Simulation summary

Crystal & Space group & System & Theory & Near-Fermi-level density of states (DOS, window half-width ≈ 0.4 eV) [states/eV per atom] \\
\hline
NbTi₃Si₄ & Pmmm & neutral Ti monovacancy (site 3 of 3), -1.2% biaxial strain in the (001) plane of the ordered structure, 32-atom supercell & DFT-PBE & 0.596 \\